Calculated properties

When Al substituting for Zn in Lu2ZnO4 (C2/m) (1 in 4) is calculated with DFT (PBEsol), the total spin magnetic moment of the cell is 0.945 μB and the maximum atom-resolved spin moment is 0.071 μB.
We ran r2SCAN meta-GGA on As substituting for P (4-fold site) in BaCu2P2 (Cmme) (1 in 12) and found that its ΔE_sub is -0.03 eV.
We ran r2SCAN meta-GGA on InAlGaP3 (Cm) (remark: doubtful) and found that its me* is 0.26 m0.
We ran PBEsol+DMFT on Pd4Ni2Si5Ge3 (Cm) and found that its computed band gap Eg is 0.00 eV.